Compound; Case; Method; Remark; Base-10 logarithm of the per-site net rate in s⁻¹ at 150 °C, assuming no competing reactions; Base-10 logarithm of the per-site net rate in s⁻¹ at 250 °C, assuming no competing reactions; Base-10 logarithm of the per-site net rate in s⁻¹ at 350 °C, assuming no competing reactions; Base-10 logarithm of the per-site net rate in s⁻¹ at 450 °C, assuming no competing reactions
methylated amorphous SiO2 with 2.8 × 10¹⁴ Si-CH3/cm² and 1.4 × 10¹⁴ OH/cm² (SiOCH model); reaction O-H* + RuCpEt(CO)2 → O-RuEt(CO)2* + CpH (RuCpEt(CO)2 = dicarbonyl(cyclopentadienyl)(ethyl)ruthenium), 1.45 nm² surface unit cell, gas-phase pressure of 10 Pa; transition-state theory on ωB97M-V//r²SCAN+rVV10; "r2SCAN+rVV10 missed its lab check on sticking probabilities; one patch of a glass that a learned potential made; the slab may have a lower form"; -13.1; -10.0; -8.2; -7.1